DFT results

scheelite-type silver perrhenate (001) surface, 5.8 Å film | DFT (PBE) | surface energy: 0.13 J/m2